Calculated properties

Formula & System & Method & Remark & Transition level above valence band of ZnO (0/-1) [eV] \\
\hline
V_O+N near the a-Al$_2$O$_3$/ZnO(11$\bar{2}$0) interface & z = 0.5 Å into amorphous Al$_2$O$_3$, with z = 0 at interface 1 & TASK & one site in one model; the same calculation in HSE06 missed its lab check & 1.18 \\